Relaxed structures from a DFT study of a neutral As atom on P's site in clean InP(111)A-2×2

They can include metastable forms and reference structures, such as a clean host or a free molecule. Learned potentials proposed many of the starting structures, and made any amorphous part.

A slab (AsH9In57P59), relaxed in r2SCAN+rVV10 with the first 33 atoms held:
126
Lattice="14.4172 0 0 7.2086 12.4857 0 0 0 27.5" pbc="T T F"
H 12.014 0 6
H 1.201 2.081 6
H 8.41 2.081 6
H 4.806 4.162 6
H 8.41 6.243 6
H 15.619 6.243 6
H 12.014 8.324 6
H 8.41 10.405 6
H 15.619 10.405 6
P 4.806 0 7.43
P 12.014 0 7.43
P 1.201 2.081 7.43
P 8.41 2.081 7.43
P 4.806 4.162 7.43
P 12.014 4.162 7.43
P 8.41 6.243 7.43
P 15.619 6.243 7.43
P 4.806 8.324 7.43
P 12.014 8.324 7.43
P 8.41 10.405 7.43
P 15.619 10.405 7.43
In 0 0 8.28
In 7.209 0 8.28
In 3.604 2.081 8.28
In 10.813 2.081 8.28
In 7.209 4.162 8.28
In 14.417 4.162 8.28
In 3.604 6.243 8.28
In 10.813 6.243 8.28
In 7.209 8.324 8.28
In 14.417 8.324 8.28
In 10.813 10.405 8.28
In 18.022 10.405 8.28
P 0 0 10.806
P 7.258 0.001 10.832
P 10.787 2.039 10.832
P 3.58 2.124 10.832
P 7.208 4.162 10.807
P 14.469 4.162 10.832
P 3.58 6.2 10.832
P 10.787 6.285 10.832
P 7.258 8.323 10.832
P 14.417 8.324 10.806
P 10.787 10.36 10.832
P 17.996 10.449 10.832
In 2.427 0 11.643
In 5.996 2.061 11.647
In 13.204 2.102 11.643
In 9.634 4.162 11.648
In 13.204 6.221 11.643
In 5.996 6.263 11.648
In 16.844 8.324 11.643
In 5.995 10.383 11.643
In 13.203 10.426 11.643
In 9.611 0.001 11.778
In 2.405 4.162 11.778
In 9.611 8.322 11.778
P 2.408 0 14.2
P 6.005 2.078 14.206
P 13.213 2.086 14.2
P 9.615 4.162 14.206
P 6.006 6.245 14.206
P 13.213 6.238 14.2
P 16.825 8.324 14.2
P 6.004 10.4 14.2
P 13.213 10.409 14.2
P 9.61 0.002 14.3
P 2.406 4.162 14.301
P 9.61 8.321 14.3
In 4.806 0 15.09
In 12.032 0 15.067
In 1.193 2.065 15.068
In 8.4 2.097 15.081
In 4.825 4.162 15.081
In 12.014 4.162 15.09
In 8.401 6.226 15.081
In 15.61 6.258 15.067
In 4.806 8.323 15.09
In 12.032 8.323 15.067
In 8.401 10.42 15.067
In 15.609 10.389 15.067
P 4.806 -0.001 17.643
P 12.016 0 17.612
P 1.202 2.079 17.613
P 8.409 2.084 17.629
P 4.81 4.162 17.629
P 12.015 4.162 17.643
P 8.408 6.239 17.629
P 15.619 6.244 17.612
P 4.806 8.324 17.643
P 12.016 8.322 17.612
P 8.409 10.405 17.612
P 15.617 10.404 17.612
In 0 -0.001 18.445
In 14.417 8.323 18.446
In 3.591 2.098 18.518
In 10.805 2.06 18.519
In 7.209 4.161 18.482
In 14.443 4.162 18.509
In 18.008 6.224 18.519
In 10.804 6.263 18.519
In 7.231 8.326 18.518
In 10.801 10.382 18.509
In 18.009 10.426 18.51
In 14.44 12.483 18.518
P 14.416 0.001 21.052
P 10.694 1.817 21.104
P 3.436 2.314 21.103
P 14.734 4.163 21.092
P 17.852 6.008 21.104
P 10.694 6.505 21.104
P 14.416 8.325 21.051
P 7.497 8.354 21.103
P 10.654 10.131 21.092
P 17.864 10.677 21.092
P 14.705 12.457 21.104
In 5.882 1.862 21.222
In 13.149 2.24 21.192
As 7.207 4.163 21.171
In 9.863 4.161 21.221
In 13.149 6.084 21.192
In 5.881 6.463 21.221
In 16.99 8.344 21.191
In 20.321 10.268 21.191
In 13.112 10.542 21.192
In 9.781 12.463 21.191

A slab (AsH9In57P59), relaxed in r2SCAN+rVV10 with the first 33 atoms held:
126
Lattice="14.4172 0 0 7.2086 12.4857 0 0 0 27.5" pbc="T T F"
H 12.014 0 6
H 1.201 2.081 6
H 8.41 2.081 6
H 4.806 4.162 6
H 8.41 6.243 6
H 15.619 6.243 6
H 12.014 8.324 6
H 8.41 10.405 6
H 15.619 10.405 6
P 4.806 0 7.43
P 12.014 0 7.43
P 1.201 2.081 7.43
P 8.41 2.081 7.43
P 4.806 4.162 7.43
P 12.014 4.162 7.43
P 8.41 6.243 7.43
P 15.619 6.243 7.43
P 4.806 8.324 7.43
P 12.014 8.324 7.43
P 8.41 10.405 7.43
P 15.619 10.405 7.43
In 0 0 8.28
In 7.209 0 8.28
In 3.604 2.081 8.28
In 10.813 2.081 8.28
In 7.209 4.162 8.28
In 14.417 4.162 8.28
In 3.604 6.243 8.28
In 10.813 6.243 8.28
In 7.209 8.324 8.28
In 14.417 8.324 8.28
In 10.813 10.405 8.28
In 18.022 10.405 8.28
P -0.001 0 10.806
P 7.259 0 10.832
P 10.788 2.038 10.832
P 3.579 2.124 10.832
P 7.209 4.162 10.806
P 14.468 4.162 10.832
P 3.579 6.2 10.832
P 10.788 6.286 10.832
P 7.259 8.324 10.832
P 14.417 8.323 10.806
P 10.788 10.362 10.832
P 17.996 10.448 10.832
In 2.426 0 11.645
In 5.995 2.06 11.644
In 13.204 2.102 11.645
In 9.635 4.162 11.645
In 13.203 6.221 11.645
In 5.995 6.263 11.644
In 16.843 8.324 11.645
In 5.995 10.384 11.644
In 13.204 10.425 11.645
In 9.612 0 11.779
In 2.403 4.162 11.778
In 9.612 8.324 11.778
P 2.407 0 14.202
P 6.004 2.077 14.202
P 13.214 2.085 14.203
P 9.616 4.162 14.203
P 6.005 6.246 14.202
P 13.212 6.237 14.203
P 16.824 8.324 14.202
P 6.005 10.4 14.202
P 13.214 10.409 14.202
P 9.612 0.001 14.301
P 2.403 4.162 14.3
P 9.612 8.324 14.3
In 4.805 -0.001 15.089
In 12.033 -0.001 15.072
In 1.193 2.066 15.072
In 8.4 2.097 15.072
In 4.823 4.162 15.072
In 12.013 4.159 15.093
In 8.401 6.228 15.072
In 15.609 6.258 15.071
In 4.806 8.323 15.089
In 12.033 8.323 15.071
In 8.401 10.42 15.072
In 15.61 10.39 15.073
P 4.805 0 17.642
P 12.019 0.002 17.618
P 1.201 2.081 17.618
P 8.411 2.085 17.618
P 4.808 4.162 17.618
P 12.013 4.16 17.648
P 8.41 6.243 17.618
P 15.617 6.244 17.616
P 4.806 8.323 17.642
P 12.017 8.322 17.616
P 8.411 10.406 17.618
P 15.619 10.405 17.619
In 0.003 0.001 18.455
In 7.231 0.004 18.513
In 3.593 2.101 18.516
In 10.802 2.061 18.523
In 7.209 4.165 18.455
In 14.44 4.162 18.519
In 18.008 6.223 18.516
In 10.802 6.262 18.519
In 7.232 8.324 18.516
In 14.418 8.325 18.452
In 10.804 10.383 18.515
In 18.014 10.425 18.514
P 7.498 0.009 21.098
P 3.455 2.334 21.1
P 7.194 4.179 21.061
P 14.725 4.174 21.099
P 17.865 5.991 21.1
P 10.668 6.513 21.099
P 7.504 8.323 21.1
P 14.417 8.327 21.059
P 10.672 10.143 21.1
P 17.883 10.658 21.098
P 7.228 12.484 21.061
As 10.616 1.74 21.19
In 5.916 1.937 21.198
In 13.154 2.236 21.23
In 9.775 4.184 21.229
In 13.125 6.087 21.202
In 5.904 6.41 21.196
In 16.997 8.326 21.196
In 5.928 10.254 21.198
In 13.13 10.56 21.197
In 9.806 12.479 21.195

A slab (AsH9In57P59), relaxed in r2SCAN+rVV10 with the first 33 atoms held:
126
Lattice="14.4172 0 0 7.2086 12.4857 0 0 0 27.5" pbc="T T F"
H 12.014 0 6
H 1.201 2.081 6
H 8.41 2.081 6
H 4.806 4.162 6
H 8.41 6.243 6
H 15.619 6.243 6
H 12.014 8.324 6
H 8.41 10.405 6
H 15.619 10.405 6
P 4.806 0 7.43
P 12.014 0 7.43
P 1.201 2.081 7.43
P 8.41 2.081 7.43
P 4.806 4.162 7.43
P 12.014 4.162 7.43
P 8.41 6.243 7.43
P 15.619 6.243 7.43
P 4.806 8.324 7.43
P 12.014 8.324 7.43
P 8.41 10.405 7.43
P 15.619 10.405 7.43
In 0 0 8.28
In 7.209 0 8.28
In 3.604 2.081 8.28
In 10.813 2.081 8.28
In 7.209 4.162 8.28
In 14.417 4.162 8.28
In 3.604 6.243 8.28
In 10.813 6.243 8.28
In 7.209 8.324 8.28
In 14.417 8.324 8.28
In 10.813 10.405 8.28
In 18.022 10.405 8.28
P -0.001 0 10.807
P 7.259 0 10.832
P 10.788 2.038 10.832
P 3.573 2.125 10.83
P 7.208 4.162 10.806
P 14.467 4.162 10.833
P 3.579 6.199 10.833
P 10.79 6.292 10.83
P 7.259 8.323 10.833
P 14.417 8.324 10.807
P 10.787 10.362 10.833
P 17.999 10.444 10.83
In 2.425 0 11.647
In 5.988 2.06 11.637
In 13.204 2.102 11.646
In 9.639 4.168 11.637
In 13.205 6.222 11.647
In 5.995 6.263 11.646
In 16.843 8.323 11.647
In 5.996 10.383 11.647
In 13.204 10.425 11.646
In 2.402 4.163 11.781
In 9.611 8.325 11.781
In 16.823 12.48 11.772
P 2.408 0 14.206
P 5.992 2.077 14.193
P 13.215 2.085 14.205
P 9.622 4.172 14.193
P 6.004 6.248 14.205
P 13.213 6.238 14.206
P 16.824 8.325 14.205
P 6.004 10.401 14.205
P 13.212 10.407 14.205
P 2.404 4.162 14.304
P 9.611 8.323 14.304
P 16.825 12.478 14.292
In 8.4 2.098 15.015
In 12.034 0.002 15.077
In 1.194 2.065 15.077
In 4.825 4.164 15.079
In 12.017 4.16 15.096
In 8.398 6.227 15.079
In 15.61 6.259 15.075
In 4.805 8.325 15.094
In 12.031 8.322 15.077
In 8.401 10.42 15.074
In 15.607 10.389 15.077
In 12.015 12.482 15.096
P 1.204 2.08 17.624
As 8.411 2.08 17.627
P 4.794 4.17 17.626
P 15.619 6.244 17.62
P 8.409 6.257 17.626
P 12.014 8.321 17.624
P 19.222 8.326 17.648
P 8.41 10.406 17.62
P 15.618 10.387 17.625
P 19.238 12.477 17.624
P 12.029 4.169 17.65
P 12.001 12.476 17.65
In 3.595 2.099 18.525
In 7.181 4.21 18.49
In 14.451 4.164 18.525
In 18.004 6.232 18.525
In 10.801 6.26 18.526
In 7.227 8.334 18.525
In 14.413 8.314 18.461
In 10.795 10.376 18.525
In 18.009 10.425 18.526
In 7.219 12.484 18.461
In 10.86 2.06 18.551
In 14.412 12.435 18.551
P 0.003 0.002 21.067
P 10.684 1.827 21.132
P 3.459 2.333 21.107
P 7.203 4.171 21.096
P 14.724 4.169 21.109
P 17.87 5.992 21.109
P 10.666 6.494 21.108
P 7.502 8.331 21.108
P 14.413 8.322 21.067
P 10.653 10.142 21.109
P 17.871 10.664 21.109
P 14.701 12.471 21.132
In 5.92 1.924 21.211
In 13.142 2.243 21.225
In 9.789 4.158 21.211
In 13.126 6.083 21.207
In 5.911 6.409 21.221
In 16.996 8.327 21.207
In 20.332 10.254 21.208
In 13.112 10.549 21.225
In 9.794 12.482 21.206

A slab (AsH9In57P59), relaxed in r2SCAN+rVV10 with the first 33 atoms held:
126
Lattice="14.4172 0 0 7.2086 12.4857 0 0 0 27.5" pbc="T T F"
H 12.014 0 6
H 1.201 2.081 6
H 8.41 2.081 6
H 4.806 4.162 6
H 8.41 6.243 6
H 15.619 6.243 6
H 12.014 8.324 6
H 8.41 10.405 6
H 15.619 10.405 6
P 4.806 0 7.43
P 12.014 0 7.43
P 1.201 2.081 7.43
P 8.41 2.081 7.43
P 4.806 4.162 7.43
P 12.014 4.162 7.43
P 8.41 6.243 7.43
P 15.619 6.243 7.43
P 4.806 8.324 7.43
P 12.014 8.324 7.43
P 8.41 10.405 7.43
P 15.619 10.405 7.43
In 0 0 8.28
In 7.209 0 8.28
In 3.604 2.081 8.28
In 10.813 2.081 8.28
In 7.209 4.162 8.28
In 14.417 4.162 8.28
In 3.604 6.243 8.28
In 10.813 6.243 8.28
In 7.209 8.324 8.28
In 14.417 8.324 8.28
In 10.813 10.405 8.28
In 18.022 10.405 8.28
P 7.259 0 10.833
P 10.788 2.038 10.832
P 3.579 2.124 10.833
P 7.204 4.162 10.804
P 14.468 4.162 10.832
P 3.579 6.199 10.833
P 10.788 6.286 10.832
P 7.259 8.324 10.833
P 14.419 8.327 10.804
P 10.788 10.361 10.833
P 17.996 10.448 10.833
P 7.21 12.482 10.804
In 2.427 0 11.647
In 5.995 2.059 11.647
In 13.207 2.097 11.639
In 9.629 4.162 11.639
In 13.207 6.226 11.639
In 5.995 6.264 11.647
In 16.844 8.323 11.647
In 5.995 10.383 11.647
In 13.203 10.425 11.647
In 9.612 0 11.78
In 2.403 4.162 11.78
In 9.612 8.324 11.78
P 2.406 0.002 14.205
P 6.007 2.077 14.205
P 13.218 2.076 14.195
P 9.606 4.162 14.195
P 6.007 6.246 14.205
P 13.218 6.247 14.195
P 16.823 8.322 14.205
P 13.212 10.407 14.205
P 20.421 10.403 14.205
P 2.405 4.162 14.303
P 9.61 8.325 14.303
P 16.819 12.484 14.303
In 12.015 4.162 15.043
In 4.806 0 15.088
In 12.029 0.001 15.079
In 1.193 2.068 15.079
In 8.403 2.094 15.079
In 4.826 4.162 15.076
In 8.403 6.229 15.079
In 15.61 6.255 15.079
In 4.806 8.323 15.088
In 12.029 8.323 15.079
In 8.4 10.422 15.076
In 15.608 10.387 15.076
P 4.806 0 17.64
P 1.214 2.073 17.627
P 8.398 2.073 17.626
P 4.811 4.161 17.622
P 15.632 6.25 17.627
P 8.397 6.25 17.626
P 4.806 8.323 17.64
P 12.014 8.338 17.626
P 8.408 10.409 17.622
P 15.616 10.4 17.622
P 19.223 12.47 17.626
As 12.014 4.162 17.664
In 14.416 0.002 18.462
In 3.605 2.097 18.521
In 7.211 4.161 18.462
In 3.605 6.226 18.52
In 7.223 8.332 18.52
In 14.416 8.321 18.462
In 10.799 10.397 18.52
In 18.007 10.412 18.52
In 14.431 12.477 18.52
In 10.772 2.008 18.562
In 14.501 4.161 18.562
In 10.771 6.315 18.562
P 14.415 0.003 21.068
P 10.661 1.819 21.148
P 3.46 2.336 21.103
P 7.21 4.163 21.068
P 14.72 4.163 21.149
P 3.46 5.986 21.103
P 10.662 6.503 21.148
P 7.503 8.328 21.103
P 14.415 8.322 21.067
P 10.662 10.151 21.103
P 17.871 10.657 21.103
P 14.712 12.483 21.103
In 2.581 0.002 21.203
In 5.92 1.924 21.203
In 13.124 2.241 21.216
In 9.794 4.161 21.215
In 13.124 6.083 21.215
In 5.92 6.4 21.204
In 16.999 8.32 21.203
In 20.332 10.251 21.204
In 13.124 10.559 21.203

A slab (AsH9In57P59), relaxed in r2SCAN+rVV10 with the first 33 atoms held:
126
Lattice="14.4172 0 0 7.2086 12.4857 0 0 0 27.5" pbc="T T F"
H 12.014 0 6
H 1.201 2.081 6
H 8.41 2.081 6
H 4.806 4.162 6
H 8.41 6.243 6
H 15.619 6.243 6
H 12.014 8.324 6
H 8.41 10.405 6
H 15.619 10.405 6
P 4.806 0 7.43
P 12.014 0 7.43
P 1.201 2.081 7.43
P 8.41 2.081 7.43
P 4.806 4.162 7.43
P 12.014 4.162 7.43
P 8.41 6.243 7.43
P 15.619 6.243 7.43
P 4.806 8.324 7.43
P 12.014 8.324 7.43
P 8.41 10.405 7.43
P 15.619 10.405 7.43
In 0 0 8.28
In 7.209 0 8.28
In 3.604 2.081 8.28
In 10.813 2.081 8.28
In 7.209 4.162 8.28
In 14.417 4.162 8.28
In 3.604 6.243 8.28
In 10.813 6.243 8.28
In 7.209 8.324 8.28
In 14.417 8.324 8.28
In 10.813 10.405 8.28
In 18.022 10.405 8.28
P 0.001 0 10.808
P 10.794 2.028 10.827
P 3.58 2.124 10.834
P 7.201 4.162 10.802
P 14.47 4.162 10.834
P 3.58 6.199 10.834
P 10.794 6.296 10.827
P 7.258 8.325 10.834
P 14.418 8.324 10.808
P 10.788 10.361 10.834
P 17.996 10.448 10.834
P 14.467 12.484 10.834
In 2.427 0 11.647
In 5.996 2.057 11.649
In 13.208 2.102 11.649
In 9.638 4.162 11.596
In 13.208 6.221 11.649
In 5.996 6.266 11.649
In 16.844 8.324 11.647
In 5.995 10.385 11.649
In 13.203 10.423 11.649
In 2.405 4.162 11.782
In 9.609 8.325 11.783
In 16.818 12.484 11.783
P 2.408 0 14.206
P 5.99 2.068 14.208
P 13.229 2.077 14.208
As 9.618 4.162 14.215
P 13.229 6.247 14.208
P 5.99 6.256 14.208
P 16.825 8.324 14.206
P 13.212 10.405 14.208
P 20.421 10.404 14.208
P 2.406 4.162 14.306
P 9.611 8.341 14.306
P 16.82 12.468 14.306
In 12.032 0.002 15.082
In 8.371 2.046 15.103
In 1.204 2.063 15.082
In 4.826 4.162 15.081
In 12.075 4.162 15.122
In 8.372 6.277 15.103
In 15.621 6.26 15.082
In 12.032 8.322 15.082
In 19.217 8.332 15.099
In 8.397 10.43 15.081
In 15.606 10.378 15.081
In 12.008 12.476 15.099
P 12.016 -0.001 17.627
P 1.204 2.08 17.629
P 8.405 2.073 17.645
P 4.807 4.161 17.627
P 15.622 6.243 17.629
P 8.405 6.25 17.645
P 12.016 8.323 17.628
P 8.408 10.407 17.628
P 15.617 10.401 17.628
P 12.029 4.162 17.67
P 4.808 8.327 17.653
P 12.017 12.482 17.653
In 0.001 0.002 18.464
In 3.596 2.097 18.527
In 10.805 2.06 18.528
In 7.207 4.161 18.465
In 14.453 4.162 18.544
In 3.597 6.225 18.527
In 10.804 6.263 18.529
In 7.229 8.332 18.542
In 14.418 8.321 18.465
In 10.801 10.384 18.527
In 18.009 10.424 18.527
In 14.438 12.477 18.542
P 14.414 0.003 21.071
P 10.666 1.826 21.113
P 3.457 2.334 21.11
P 7.206 4.163 21.073
P 14.718 4.163 21.128
P 3.456 5.988 21.11
P 10.666 6.497 21.113
P 7.499 8.331 21.125
P 14.414 8.323 21.071
P 10.659 10.146 21.11
P 17.868 10.662 21.11
P 14.707 12.48 21.125
In 5.917 1.924 21.213
In 13.126 2.24 21.214
In 9.79 4.161 21.21
In 13.126 6.084 21.213
In 5.916 6.401 21.213
In 16.998 8.324 21.208
In 20.328 10.254 21.215
In 13.12 10.556 21.215
In 9.789 12.484 21.208

A slab (AsH9In57P59), relaxed in r2SCAN+rVV10 with the first 33 atoms held:
126
Lattice="14.4172 0 0 7.2086 12.4857 0 0 0 27.5" pbc="T T F"
H 12.014 0 6
H 1.201 2.081 6
H 8.41 2.081 6
H 4.806 4.162 6
H 8.41 6.243 6
H 15.619 6.243 6
H 12.014 8.324 6
H 8.41 10.405 6
H 15.619 10.405 6
P 4.806 0 7.43
P 12.014 0 7.43
P 1.201 2.081 7.43
P 8.41 2.081 7.43
P 4.806 4.162 7.43
P 12.014 4.162 7.43
P 8.41 6.243 7.43
P 15.619 6.243 7.43
P 4.806 8.324 7.43
P 12.014 8.324 7.43
P 8.41 10.405 7.43
P 15.619 10.405 7.43
In 0 0 8.28
In 7.209 0 8.28
In 3.604 2.081 8.28
In 10.813 2.081 8.28
In 7.209 4.162 8.28
In 14.417 4.162 8.28
In 3.604 6.243 8.28
In 10.813 6.243 8.28
In 7.209 8.324 8.28
In 14.417 8.324 8.28
In 10.813 10.405 8.28
In 18.022 10.405 8.28
P 0.001 0 10.808
P 7.249 0 10.828
P 10.793 2.046 10.828
P 3.579 2.125 10.834
P 7.207 4.163 10.808
P 14.468 4.162 10.834
P 3.579 6.199 10.834
P 10.788 6.287 10.834
P 7.26 8.324 10.834
P 14.416 8.322 10.808
P 10.787 10.361 10.834
P 18.001 10.44 10.828
In 2.428 0 11.649
In 5.995 2.063 11.649
In 13.207 2.1 11.649
In 9.632 4.164 11.649
In 13.203 6.22 11.649
In 5.994 6.265 11.649
In 16.841 8.321 11.649
In 5.999 10.385 11.649
In 13.203 10.422 11.649
In 9.612 0 11.737
In 2.403 4.162 11.781
In 9.612 8.324 11.781
P 2.411 0 14.208
P 5.989 2.086 14.208
P 13.229 2.094 14.208
P 9.616 4.18 14.208
P 6.003 6.25 14.208
P 13.212 6.236 14.208
P 16.824 8.305 14.208
P 6.021 10.392 14.208
P 13.198 10.399 14.208
As 9.611 0 14.322
P 2.403 4.162 14.305
P 9.611 8.324 14.304
In 4.808 0 15.099
In 12.094 0 15.102
In 1.204 2.066 15.082
In 8.37 2.149 15.101
In 4.817 4.171 15.082
In 12.013 4.16 15.099
In 8.396 6.237 15.082
In 15.605 6.248 15.082
In 12.026 8.314 15.082
In 19.222 8.325 15.099
In 15.579 10.336 15.102
In 8.412 10.419 15.082
P 12.028 -0.001 17.644
P 1.203 2.078 17.629
P 8.404 2.092 17.644
P 4.807 4.164 17.629
P 8.407 6.243 17.629
P 15.616 6.242 17.629
P 12.016 8.321 17.629
P 8.412 10.407 17.629
P 15.612 10.393 17.644
P 4.806 0 17.652
P 12.015 4.162 17.652
P 4.806 8.323 17.652
In 0.01 -0.001 18.479
In 7.23 0 18.527
In 3.595 2.101 18.528
In 10.803 2.062 18.527
In 7.204 4.17 18.479
In 14.44 4.159 18.528
In 18.009 6.224 18.528
In 10.8 6.261 18.528
In 7.232 8.326 18.528
In 14.412 8.315 18.479
In 10.804 10.383 18.528
In 18.011 10.422 18.527
P 0.004 0.001 21.085
P 7.504 0.001 21.111
P 10.664 1.825 21.111
P 3.459 2.336 21.112
P 7.205 4.167 21.085
P 14.712 4.161 21.112
P 17.872 5.988 21.112
P 10.664 6.496 21.112
P 7.504 8.327 21.112
P 14.414 8.32 21.085
P 10.667 10.148 21.111
P 17.874 10.66 21.111
In 2.587 -0.001 21.213
In 5.919 1.925 21.211
In 13.125 2.236 21.211
In 9.789 4.16 21.211
In 13.123 6.082 21.214
In 5.914 6.404 21.214
In 16.999 8.324 21.211
In 5.917 10.25 21.211
In 13.127 10.56 21.211
